Crystal & Symmetry & System & Theory & Remark & Result \\
\hline
fourth intermediate in the aqueous cleavage of the Si-N bond of Si(NH2)F2-N(SiH3)2 (a cluster model of silicon nitride) by water & - & 3 further explicit waters, in pure water, associative path; at this point: adduct & ωB97M-V/SMD//B3LYP-D4 & - & Wiberg bond order between the central Si and the leaving N 0.41; IAO partial charge of the central Si 1.87 e; intrinsic atomic orbital (IAO) charge of the departing nitrogen -1.09 e \\
amorphous In-Ga-Zn-O (In:Ga:Zn = 1:1:2) & - & O atom (bonded to 1 Ga and 2 Zn at 1.75 to 1.94 Å), sample 6, generated by quenching, no defect introduced & DFT-r2SCAN & such values missed their lab check; a learned potential made the glass & ¹⁷O quadrupole coupling constant (C_Q) 6.13 MHz; asymmetry parameter η of the electric field gradient tensor 0.83 \\
RhSi & Pnma & interstitial O, under 1 bar of O2, if no compound forms & PBEsol on rescaled r2SCAN geometries & not checked against measurements & log₁₀ c$_{eq}$ (dissolved O atoms per host atom, T = 100 °C) -8.9; log₁₀ c$_{eq}$ (dissolved O atoms per host atom, T = 400 °C) -7.2; log₁₀ c$_{eq}$ (dissolved O atoms per host atom, T = 800 °C) -6.3 \\
Cu(111) (clean surface) & - & RuO4 adsorbed on a full inhibitor layer of butylphosphonic acid (bound by BuPO3H2 → PC4H10O3* + ½ H2; 5.4 per nm²), less one molecule per cell,, A = 1.48 nm² per cell & transition-state theory on r2SCAN+rVV10 & not checked against measurements; it binds more strongly between the inhibitors; the adsorbed precursor is ionized, so this holds only at about one per cell; the reference layer relaxed to a lower form; with estimated vibrations & Arrhenius E$_{a}$ for molecular desorption at 250 °C 0.76 eV; log10 of the pre-exponential for desorption of the adsorbed molecule without reaction, in s⁻¹, at 250 °C 15.4; log10 of the rate constant for non-dissociative desorption in s⁻¹ at 150 °C 6.3; log10 of the rate constant for non-dissociative desorption in s⁻¹ at 250 °C 8.0; log10 of the rate constant for non-dissociative desorption in s⁻¹ at 350 °C 9.2 \\
amorphous In-Ga-Zn-O (In:Ga:Zn = 1:3:2) & - & O atom (bonded to 3 In and 1 Ga; 3.41 Å from the defect) at interstitial H (charge -1; as H on metal; nearest metals Zn at 1.7 Å, In at 1.8 Å, Ga at 2.8 Å, In at 3.2 Å and Zn at 3.2 Å) & LAK on r2SCAN geometries & such values missed their lab check; a learned potential made the glass; the structure isn't a minimum in HSE06; usually not the lowest form at this charge & ¹⁷O quadrupole coupling constant (C_Q) -2.02 MHz \\
wurtzite GaN & P6$_{3}$mc, hexagonal & Si incorporated on the N sublattice, N↑ − N↓ equivalent to 2 μB at q = +1 and 1 μB at q = 0 & DFT-r2SCAN & one charge is never the lowest (negative U); the same atoms are lower as another defect & mass-weighted atomic displacement between the relaxed +1 and 0 charge states 1.61 amu^½ Å; largest single-atom relaxation between charge states +1 and 0 0.10 Å \\
polar o-ZrO$_{2}$ co-doped on the cation sublattice with Gd (6.25%) and Ta (6.25%) & - & zero stress, single Zr$_{28}$Gd$_{2}$Ta$_{2}$O$_{64}$ SQS cell, homogeneous polarization switching with polar and spacer layers interchanged & DFT-PBEsol & not checked against measurements & ferroelectric switching energy barrier 34.1 meV per formula unit; energy difference between the reversed and initial states at fixed dopant positions -2.2 meV per formula unit; P$_{s}$ along c (ΔP/2) 53.9 μC cm⁻² \\
Zn3N2 & Ia-3 & - & r2SCAN+rVV10//rev-vdW-DF2 & not checked against measurements & heat of formation at 298 K from solid zinc and N$_{2}$ gas at 1 bar, with harmonic phonons -0.074 eV atom⁻¹ \\
wurtzite AlN doped with 33.3% Lu on the cation sites & - & (0001) film, biaxial strain ε = -1%, one quasi-random cation arrangement in an Al$_{32}$Lu$_{16}$N$_{48}$ cell & HSE06 on r2SCAN+rVV10 geometries & this method missed its lab check & computed energy band gap (counting any defect levels) 4.35 eV \\
unsupported (011) nanosheet comprising 5 cationic layers of orthorhombic Pca21-ZrO$_{2}$ & - & polar axis along c, clean surfaces & HSE06 on r2SCAN+rVV10 geometries & not checked against measurements; includes the effect of the field from its faces' net charge; it may have no barrier to the lower form; only metastable & surface excess energy per unit area relative to the parent crystal, averaged over both sides 1.597 J/m2; relative energy ΔE referenced to monoclinic P21/c bulk 816.7 meV per cation \\
otherwise clean Si(001)-2×1 & - & reaction PH2* → PH* + H* (decomposition of an adsorbed fragment; the group's H moves to a surface Si atom that is three or more bonds from its site, and its P atom bonds to a surface Si atom that is bonded to its site) at neighbouring atoms of two dimers in one row (Si-PH2 and Si-H), 2.36 nm² cell & HSE06-D3(BJ)//r2SCAN+rVV10 & r2SCAN+rVV10 missed its lab check on barriers; a state with two lone dangling bonds may have a lower, spin-polarized form; the reference surface isn't in its lowest form & activation barrier 0.80 eV; reverse activation energy 1.87 eV \\
a shorted capacitor of tetragonal (P4mm) PbZr0.5Ti0.5O3 (001) between Al(001) electrodes & - & 17 cation planes thick, ending in (Zr,Ti)O2, ordered alloy, fcc Al strained to fit the film, abrupt single-domain model, planes counted from the interface that the polarization points away from & r2SCAN+rVV10 & not checked against measurements & Fermi-level density of states of cation layer 13 0.00024 per eV per cation; Fermi-level density of states of cation layer 14 0.00018 per eV per cation; Fermi-level density of states of cation layer 15 0.0051 per eV per cation; Fermi-level density of states of cation layer 16 0.0097 per eV per cation; Fermi-level density of states of cation layer 17 0.38 per eV per cation \\
gas-phase reaction e + WO(OH)$_{2}$ → OH⁺ + WO(OH) + 2e & - & - & B2GP-PLYP-D3(BJ)//ωB97X-D3(BJ) & not checked against measurements & 0 K thermochemical threshold energy 18.34 eV \\
gas-phase dissociation Hf(NH2)3(NMe2) → Hf(NH2)2(NMe2) + NH2 & - & - & ωB97M-V//ωB97X-D3(BJ) & not checked against measurements & 0 K bond dissociation energy 4.62 eV \\
rutile TiO2 with 2 Al for Ti and 1 O vacancy in 8 formula units & - & lowest arrangement found, (100) film clamped to the lattice of RuO2, space group P1, the ideal rutile cell's axes, single domain at 0 K and fixed strain & r2SCAN+rVV10 with PBEsol's Born charges and ε∞ & this method missed its lab check; functionals give different space groups; the cell is polar, so this may be a frozen ferroelectric's response; undoped rutile TiO2 comes out much too soft & large-signal out-of-plane permittivity over ±1 MV/cm 31.7; field-induced polarization perpendicular to the film at 1 MV/cm, for the stiffer field polarity 2.67 μC cm⁻²; energy stored per unit volume at a through-thickness field of 1 MV/cm of the stiffer polarity 1.32 J/cm³ \\
hydrogen interstitial (H_i) in a-In-Ga-Zn-O with In:Ga:Zn = 2:1:3 & - & q = -1, d(H–In) = 1.86 Å, d$_{min}$(H···O) = 2.40 Å & DFT-r2SCAN & a learned potential made the glass; this method's wavenumbers just missed their lab check & frequency of the highest harmonic H mode 1341 1/cm; net charge on H by Bader partitioning -0.46 e \\
adsorbed CH$_{3}$CCH$_{2}$ on ε-TaN(10$\bar{1}$1) (N termination) & - & - & RPBE//rev-vdW-DF2 & the same calculation in rev-vdW-DF2 missed its lab check & formation energy referenced to gas-phase CH$_{4}$ and H$_{2}$ 2.50 eV \\
Ru & Fm$\bar{3}$m, cubic & mode I cleavage on (110), split where the atomic layer spacing is 1.34 Å & DFT-r2SCAN & not checked against measurements & relaxed cleavage energy (sum over both faces, 1×1 cell) 5.99 J/m2; unrelaxed work of separation (both surfaces combined) 6.54 J/m2; peak tensile stress in unrelaxed cleavage 38.5 GPa; crack opening at the maximum of the traction–separation curve 0.55 Å; ideal work of separation per severed bond (no relaxation) 0.69 eV \\
N/Ta(110) (single adatom) & - & - & r2SCAN+rVV10 & not checked against measurements & energy change on adsorbing an isolated atom on the surface (negative if bound) -8.328 eV \\
gas-phase dissociation RhMeF2 → RhMeF + F & - & - & B2GP-PLYP-D3(BJ)//ωB97X-D3(BJ) & not checked against measurements & 0 K bond dissociation energy 3.97 eV \\
non-crystalline InGaZnO$_{4}$ formed by cooling at 3 kelvin per picosecond & - & O atom (bonded to 1 In and 2 Ga; 2.76 Å from the defect) at an O vacancy holding one H (charge -1; as H on metal; the missing O was bonded to 3 In; nearest metals In at 1.6 Å, In at 2.1 Å, In at 2.2 Å, Ga at 2.9 Å and Ga at 3.5 Å) & HSE06 on r2SCAN geometries & such values missed their lab check; a learned potential made the glass; metals trap two of the electrons, and in HSE06 such forms are almost never as stable as charge +1 & ¹⁷O quadrupole coupling constant (C_Q) 5.09 MHz \\
atomic Ir adsorbed on Ir(211) & - & - & rev-vdW-DF2 & this method missed its lab check & formation energy against Ir(s) 0.52 eV \\
F/AlN(10$\bar{1}$0) with 8.6 F atoms nm⁻² adsorbed on the originally clean surface & - & surface area of 0.93 nm² per cell & r2SCAN+rVV10 & a rebuilt layer, which a real surface needn't reach & mean net atomic charge (Bader) of added F with 2 Al neighbors -0.93 e; average F–Al distance for added F with 2 bonded Al neighbours 1.835 Å \\
Hf$_{0.5}$Zr$_{0.5}$O$_{2}$ doped with 12.5% W (cation-site basis) in the polar orthorhombic Pca2_1 phase, with 6.25% cation vacancies (cation-site basis) as charge compensation & - & zero stress, single Zr$_{14}$Hf$_{12}$W$_{4}$O$_{64}$ SQS, single domain, axis 1 ∥ long axis, axis 3 ∥ P (fluorite reference) & DFT-HSE06 & not checked against measurements; the polar phase is strongly distorted; functionals disagree widely & e$_{33}$ -1.42 C/m² \\